{"formula": "zincblende gallium arsenide", "case": "tungsten replacing gallium, charge +1, spin 1, about Td symmetry, nucleus: As with 1 W at 2.46 Å and 3 Ga at 2.49 Å, 2.46 Å from the atom with the most spin, mean of 4 alike", "xc": "r2SCAN on HSE06 geometries", "quadrupole coupling eQVzz/h of ⁷⁵As [MHz]": -48.0, "net spin on the atom (in its Voronoi cell) [electrons]": -0.003}
{"formula": "H-terminated 3C-SiC(001)-(2×1)", "case": "reaction CH4(g) + H* → CH3* + H2(g) (exchange with a surface group; the two bonds swap partners) at a surface Si atom, surface supercell of 1.52 nm²", "xc": "r2SCAN+rVV10", "remark": "not checked against measurements", "activation barrier (from the adsorbed state) [eV]": 3.27, "transition-state energy (relative to the separated reactants) [eV]": 3.16, "reverse barrier (from the adsorbed products) [eV]": 2.86, "overall barrier (largest rise from any state to a later one, desorption included) [eV]": 3.27}
{"formula": "La interstitial in a-Ni₆₀Nb₄₀", "case": "initially placed in the largest voids and relaxed, averaged over sites", "xc": "PBEsol on r2SCAN geometries", "remark": "not checked against measurements; a learned potential made the glass", "solution energy (against bulk La) [eV]": 1.79}
{"formula": "silicon (001) (clean, 2x1 reconstruction)", "case": "band of the symmetric B-H stretch of BH2 bonded to Si and Sn (one mode per cell) at the reacting site after the step BH3(g) → BH2* + H* (at the two atoms of one dimer (bare Si and bare Sn)), simulation cell of 2.4 nm²", "xc": "rev-vdW-DF2", "remark": "the product may have lower forms", "harmonic wavenumber [cm-1]": 2440}
{"formula": "low-density non-crystalline SiO₂", "case": "reaction Si-O + H2 → Si-H + H-O of one molecule with one Si-O bond, at a typical Si–O–Si linkage of 146°, breaking bond 1.61 Å, target Si bonded to 4 O, leaving O to 2 Si", "xc": "rev-vdW-DF2 on r2SCAN+rVV10 geometries", "remark": "not checked against measurements; the glass is a bond-switching model", "energy of the molecule beside the bond before it reacts (relative to the free gas and the empty glass) [eV]": -0.09}
{"formula": "Hf at the Mo(110)/Ru(0001) coincidence interface", "case": "solute on the most open Mo site, 1.05 nm² per solute atom, 15:16 surface-cell match, 24.7° rotation, Ru strain 3% and 0.9%", "xc": "r2SCAN meta-GGA", "remark": "not checked against measurements; an idealized interface, with no sites tried inside the Ru", "segregation energy from a substitutional site in bulk Mo (negative if bound) [eV]": -0.24}
{"formula": "amorphous InZnO_x (In/Zn = 5/1)", "case": "H atom (neighbours In at 1.86 Å (which has 4 O), In at 2.17 Å (4 O), In at 2.43 Å (4 O); nearest O at 2.88 and 3.04 Å) at an O vacancy holding one H (charge 0; as H on metal; the missing O was bonded to 3 In; nearest metals In at 2.1 Å, In at 2.1 Å, In at 2.2 Å, In at 3.1 Å and Zn at 3.5 Å)", "xc": "HSE06 on r2SCAN geometries", "remark": "a learned potential made the glass; the structure isn't a minimum in HSE06; it may ionize in a larger cell; this form is never the stable one in HSE06", "net s spin on the atom (in its PAW sphere) [electrons]": 0.009}
{"formula": "Hf on Nb's site in amorphous NbN", "case": "mean over sites", "xc": "r2SCAN meta-GGA", "remark": "a learned potential made the glass", "Bader charge of Hf [e]": 1.97, "Bader volume of Hf [Å³]": 11.7, "magnetic moment of Hf [μB]": 0, "distance from Hf to its nearest atom [Å]": 2.15}
{"formula": "reactant adduct in the vapor-phase protolysis step RuF₅ + HBr → RuBrF₄ + HF", "case": "multiplicity = 4", "xc": "ωB97M-V//ωB97X-D3(BJ)", "remark": "not checked against measurements", "enthalpy at 298 K relative to the separated reactants [kJ/mol]": -75.4}
{"formula": "a-Sc₂O₃", "case": "one triplet O2 molecule, saddle point at a single cell's diffusion bottleneck, whose center is 1.57 Å from the closest atom of the guest-free glass, closest contact d(O–Sc) = 2.22 Å", "xc": "r2SCAN+rVV10", "remark": "a learned potential made the glass; bonds of the glass change; the search can miss sites where the gas takes an electron or reacts; for the intact gas, which may also react with the glass; what the saddle joins is unconfirmed; the gas is partly an ion, which semilocal DFT favours; some of the gas's spin passes to the glass; a lower path may be missing; the top is approximate, as no saddle converged", "Bader charge of the molecule [e]": -0.71, "share of the free molecule's spin that stays on it": 0.59, "bond length in the molecule [Å]": 1.334, "largest displacement of an atom of the glass [Å]": 1.11, "strain energy of the glass [eV]": 2.33}
{"formula": "amorphous Ga-Zn oxide (Ga:Zn = 2:1)", "case": "O atom (bonded to 3 Ga at 1.81 to 1.94 Å), defect-free, quenched sample 4", "xc": "LAK on r2SCAN geometries", "remark": "such values missed their lab check; a learned potential made the glass", "quadrupole coupling C_Q of ¹⁷O [MHz]": 5.40}
{"formula": "alpha-alumina", "sg": "R3̄c", "case": "tungsten in an interstitial position, total spin moment of 1 μB in the +1 charge state and 0 μB in the 0 charge state", "xc": "DD-r2SCAN", "remark": "such values missed their lab check", "relaxation energy (charge +1, from the geometry of charge 0) [eV]": 1.15, "Huang Rhys factor (charge +1, from the geometry of charge 0)": 13, "effective phonon energy (charge +1, along the +1/0 configuration coordinate) [meV]": 77, "relaxation energy (charge 0, from the geometry of charge +1) [eV]": 1.13, "Huang Rhys factor (charge 0, from the geometry of charge +1)": 13, "effective phonon energy (charge 0, along the +1/0 configuration coordinate) [meV]": 76}